First-principles data

r2SCAN+U run on V6Ti4TlCsO24 in No. 4 finished: formation energy per atom = -2.6 eV per atom
HSE06 run on Mg12Se2S21 in No. 143, temperature: 300 finished: maximum directional lattice thermal conductivity κ_lat at room temperature (BTE with HSE06 force constants) = 1.62 W/m·K, isotopically pure mean κ_L at room temperature (HSE06, BTE) = 1.63 W/m·K, proportion of heat-carrying phonon scattering due to 4-phonon interactions at room temperature (Peierls-Boltzmann equation, HSE06 hybrid functional) = 18.5 %, thermal-conductivity-weighted median phonon mean free path at room temperature from HSE06 BTE calculations = 5.6 nm, κ_lat (a axis, 300 K, HSE06 BTE) = 1.62 W/m·K, lattice thermal conductivity along the b axis at room temperature from the Boltzmann transport equation with HSE06 = 1.62 W/m·K
r2SCAN+rVV10 run on TlSbTeO6 in No. 74 finished: formation energy per atom = -1.3 eV per atom
Boltzmann equation in PET-MAD, on a structure that the potential relaxed and DFT didn't run on CuNaO2 in No. 63, temperature: 300 finished: four-phonon scattering rate normalized to the total rate for heat-carrying phonons at room temperature (BTE with MLP force constants) = 16.0 %, MLIP lattice thermal conductivity in the a direction at room temperature from the phonon BTE = 25.62 W/m·K, bb component of the lattice thermal conductivity tensor at room temperature (BTE with MLIP force constants) = 3.06 W/m·K, κ_L along c at room temperature (MLIP-BTE) = 3.90 W/m·K
r2SCAN run on RuReSc2(110) surface in No. 225 finished: work function Φ = 3.4 eV
r2SCAN+U run on ordered Sr0.5Ca0.5V2O4 in No. 5 finished: calculated energy gap = 1.4 eV
Boltzmann equation in r2SCAN run on Cs4VSe4 in P42/nmc, temperature: 300 (remark: without scattering by spins) finished: r2SCAN direction-averaged lattice thermal conductivity κ_L at room temperature = 0.37 W/m·K, minimum principal component of κ_ph(300 K) from the BTE at the r²SCAN level = 0.36 W/m·K, lattice thermal conductivity anisotropy ratio κ_max/κ_min at room temperature (BTE, r2SCAN) = 1.03
DD-RSH-CAM with spin-orbit coupling run on SnBeO3 in No. 63 finished: calculated energy gap = 5.7 eV
r2SCAN+U run on orthorhombic WO2 finished: calculated minimum direct energy gap = 1.49 eV
r2SCAN+rVV10 run on GaAgSi2P4(102) surface in No. 121 finished: specific surface energy = 0.9 J m-2
r2SCAN run on KTlAl2O4 in Pbca finished: net spin moment = 0.0 μ_B/atom
r2SCAN run on FeLuLiH6 in No. 216 finished: formation energy per atom = -0.5 eV per atom